Formula	System	Functional	Remark	Stable charge across the gap of Si [e]
C on Si's site with added H near the interface of Si4O5N2 on Si(001)	3.5 Å into the Si from interface 1	r2SCAN	one site in one model; shallow levels aren't counted	0.00